compound & symmetry & theory & remark & highest optical phonon frequency at Γ [cm^-1] \\
\hline
Ba₂N₂Zn & #139 & B3LYP & without LO-TO splitting & 629 \\
O₁₃Sc₂Zr₅ & #146 & DFT (r2SCAN) & without LO-TO splitting & 712 \\
Ge₂SeTe & #6 & HSEsol & without LO-TO splitting & 185 \\
Cu₂O₁₁Ta₄ & #15 & hybrid DFT (HSE06) & without LO-TO splitting & 919 \\
CsTiVF6 & Imma & r²SCAN+U & without LO-TO splitting & 550 \\
Ba₂O₁₆Zr₇ & #148 & hybrid DFT (HSE06) & without LO-TO splitting & 769 \\
BaZnO2 & P3121 & DFT (r2SCAN) & without LO-TO splitting & 624 \\
CaIn₂O₄ (calcium indate) & #62 & DFT (r2SCAN) & without LO-TO splitting & 657 \\
hollandite-type KMn₆O₁₂ & #87 & r²SCAN+U & without LO-TO splitting & 763 \\
Nb₂O₈ZnZr & #3 & hybrid DFT (HSE06) & without LO-TO splitting & 851 \\
BaZnV2O7 & P21/c & r²SCAN+U & without LO-TO splitting & 983 \\
Magnéli phase V5O9 & P-1 & PBEsol+U & without LO-TO splitting & 723 \\
Pt₄S₃Se & #115 & DFT (r2SCAN) & without LO-TO splitting & 460 \\
HfOS (hafnium oxysulfide) & #198 & DFT (r2SCAN) & without LO-TO splitting & 597 \\
chalcopyrite silver aluminium sulfide & #122 & B3LYP & without LO-TO splitting & 419 \\
Ca₃Nb₂O₈ & #166 & r²SCANh & without LO-TO splitting & 918 \\